Computed values

Compound & Symmetry & Case & Theory & Computed E$_{gap}$ [eV] \\
\hline
Zr$_{6}$GeBi$_{2}$ & P$\bar{6}$2m & P$\bar{6}$2m chemical order, 42% hetero-pairs & PBEsol & 0.00 \\
YAgAl & C2/m & - & r²SCAN & 0.00 \\